Simulation summary

[r2SCAN] interstitial F at the coincidence interface of Al-terminated θ-CuAl2(001) with Ti(0001), most stable site, one solute atom per 1.08 nm², matched at 3:15 surface cells, rotated by 15°, Ti strained by 0.1% and -3.6% (remark: an idealized interface, with no sites tried inside the Ti; the partner has distorted; the host has moments that may be an artifact; the interface was relaxed in a higher electronic state): shortest F-Ti distance from the solute = 1.97 Å, Hirshfeld magnetic moment of the F solute = 0.01 μB, Voronoi volume of the F solute = 13.3 Å³